Formula & Symmetry & Method & net magnetization [μ_B/atom] \\
\hline
hexagonal B7 Ga1 O24 Sb8 Sr24 & P-6m2 & r2SCANh & 0.00 \\
orthorhombic Au1 Ca2 Zn5 & Cmcm & r2SCAN & 0.00 \\